crystal	symmetry	system	method	result
Zn8AgAu	P2/m	on the lattice of Ni8AgAu	BEEF-vdW	theoretical band gap 0.00 eV
trigonal Sn2Ge3C	P3m1	under biaxial strain of +2.4% in the (10-10) plane, other dimensions fixed	r2SCAN	density of states within about 0.2 eV of the Fermi level 0.109 states/eV per atom; energy relative to the unstrained cell 13.63 meV/atom; mean in-plane stress, positive in tension 3.812 GPa
tetragonal La3ZnCd2 intermetallic	P4/mmm	-	HSE06	energy of formation -0.37 eV/atom
tetragonal CuHf2Sb3 (copper hafnium antimonide)	P-4m2	-	PBEsol	density of states within about 0.2 eV of the Fermi level 0.562 states/eV per atom; shear modulus (Hill average) 52.52 GPa; Young's modulus (Hill average) 135.4 GPa; elastic constant C11 157.9 GPa; elastic constant C12 85.38 GPa; elastic constant C13 74.56 GPa